alpha-quartz SiO2 in P3221, B on Si's site next to interstitial Na, charge -1, spin 1/2, about C1 symmetry, nucleus: Na with 6 O at 2.14 to 2.49 Å, part of the defect, 3.02 Å from the atom with the most spin; r²SCAN on HSE06 geometries (remark: this charge is never the stable one; the isotropic part lacks core polarization); isotropic hyperfine constant A_iso of ²³Na 7.02 MHz; ²³Na dipolar hyperfine coupling T (A∥ = a_iso + 2T) 0.54 MHz